DFT results

A gain peak (mostly the O-H stretch of hydrogen-bonded OH bonded to Hf and Si) in the infrared difference spectrum (after less before, reacting groups only, field normal to the surface, 20 cm-1 line width) of the step O-HfCl3* + H2O2 → O-HfCl2(OOH)* + HCl (earlier: HfCl4 binds at O-H and loses Cl as HCl) on α-cristobalite SiO2(101) surface with 4.9 single silanol groups per nm² (in-plane cell area of 1.6 nm²) was studied in r²SCAN+rVV10 (remark: not checked against measurements; the product may have lower forms), where its increase in I_IR per cell, reported as one line of the same peak amplitude equals 14 km/mol.